First-principles data

formula & system & theory & remark & reverse activation barrier from the separately adsorbed products [eV] & energy of the transition state relative to the gas-phase reactant [eV] \\
\hline
reaction Si2H6* → SiH3SiH2* + H* on Si-terminated IrSi(011) (axes b < a < c) precovered with 2.5 CH2CHCH2 per nm² & 1.57 nm² of surface per periodic cell & r²SCAN+rVV10//rev-vdW-DF2 & the same calculation in rev-vdW-DF2 missed its lab check on clean surfaces' barriers; the saddle has no imaginary mode on a rigid slab; the saddle is mainly another motion than the bond's breaking & 2.55 & -0.14 \\